First-principles data

1. amorphous SiO2 surface with an OH density of 4.1 nm⁻², reaction Ru(tmm)(CO)3 → Ru(tmm)(CO)2* + CO (Ru(tmm)(CO)3 = tricarbonyl(trimethylenemethane)ruthenium) at a full inhibitor layer of HCOOH (bound by HCOOH + OH* → CHO2* + H2O; 4.1 per nm²), less one molecule per cell,, at a gas pressure of 10 Pa, in a 1.45 nm² simulation cell: transition-state theory on ωB97M-V//r2SCAN+rVV10 (remark: not checked against measurements; one patch of a glass that a learned potential made; the slab has a lower form; with estimated vibrations) log10 of the net rate per site in s⁻¹, ignoring competing reactions (150 °C) -15.0, log10 of the net rate per site in s⁻¹, ignoring competing reactions (250 °C) -12.5, log10 of the net rate per site in s⁻¹, ignoring competing reactions (350 °C) -10.7
2. the gas-phase reaction Ga(tBu)3 + NH3 → Ga(tBu)2(NH2) + isobutane: ωB97M-V//PBE0-D3(BJ) (remark: not checked against measurements) reaction enthalpy at 298 K -87.1 kJ/mol, Gibbs energy of reaction at 298 K and 1 bar -98 kJ/mol, Gibbs energy of reaction at 500 K and 1 bar -106 kJ/mol, Gibbs energy of reaction at 700 K and 1 bar -113 kJ/mol
3. titanium disilicide (TiSi2) (Fddd), unsupported (001) film with a thickness of 0.43 nm, made, 2-atomic-layer slab, axes chosen so that a < b < c: r2SCAN density of states at the Fermi level 0.870 states/(eV atom)
4. cubic indium oxide, aluminum at the indium position, In site with 6 O ligands, mean bond length 2.18 Å, net spin moment 1 μB when the charge is +1 and 0 μB when it is 0, metastable geometry at charge +1: HISS (remark: the host also self-traps holes; from an extrapolated curve; such barriers missed their lab check, and real ones can be far lower) classical capture barrier from the configuration-coordinate curves (hole capture at charge 0) 0.04 eV, Marcus capture barrier (hole capture at charge 0) 0.05 eV
5. the reaction (CH3)3CNH2* → (CH3)3CNH* + H* on Al-terminated Al3Ta(110): RPBE//rev-vdW-DF2 (remark: not checked against measurements) reaction energy (each species adsorbed separately) 0.04 eV
6. gas-phase reaction cyclo[CH(SiI3)CHCHCHCH] → cyclo[CHCHCHCHCHI] + SiI2: transition-state theory on ωB97M-V//PBE0-D3(BJ) with Lindemann falloff (remark: this method missed its lab check on main-group rates; the saddle lies below the separated products) log10 of the rate constant in s⁻¹ (300 °C, in 100 Pa of N2) -11.1
7. Ru(0001), with a quarter layer of O in hcp hollows (2×2), Si atom (in C6H18N3Si; bonded to 3 N, and to O of the surface) of reacted SiH(NMe2)3 (split into C6H18N3Si (on O) and H (on Ru)), coverage 0.99 per nm²: r2SCAN+rVV10 (remark: other products may be lower) bond length Si-N 1.71 Å, bond length Si-O (to the surface) 1.67 Å, height above the adsorbate-free surface's top heavy atom 1.9 Å
8. monoclinic hafnium oxide, boron in an interstitial position, total magnetization (μB): 1 for q = 0, 0 for q = -1: HSE06 (remark: one charge is never the lowest (negative U); the host also self-traps holes; such energies were too low in their lab check) vertical emission energy if radiative (hole capture at charge -1) 3.20 eV